DFT results

Crystal; Space group; Case; Functional; Result; experiment
K2PtH4; P42/mnm; (100) surface, 13.9 Å film; r²SCAN; valence band maximum below the vacuum level 4.94 eV; -
MgB2C2; Pnnm; neutral B vacancy, 60-atom cell; HSE12s; "calculated largest gap near EF 0.974 eV; calculated energy gap between occupied and unoccupied states 0.974 eV; total spin moment per cell 1 μB; largest atomic spin magnetic moment 0.297 μB"; -
C40 vanadium disilicide; -; -; r²SCAN; ΔEf -0.47 eV atom⁻¹; formation enthalpy = -125.52 kJ/mol (298 K)
Cu3Pt5; #1; neutral missing Pt atom (VPt) (site 1 of 5), Cu-rich case, periodic cell with 24 atoms; r²SCAN; formation enthalpy 1.22 eV; -
CoCu3Al; I4mm; (110) surface, 3.8 Å film; SevenNet-0 (machine-learned potential); E_surf 1.56 J/m²; -
As4HfNi2Pd2TiZr; #6; C dopant on an As site (CAs) (8-fold site), sublattice concentration 1/16; HSE; calculated energy gap between occupied and unoccupied states 0.000 eV; -
Co2Cu3Ni; #156; -; vdW-DF-cx; net magnetization 0.62 μ_B/atom; -
Ag2Br6Tc; #148; sheet, 2-layer; r²SCAN+rVV10; "mean nearest-neighbour distance 2.571 Å; out-of-plane distance between the outermost atoms 8.643 Å; mean layer spacing 5.748 Å"; -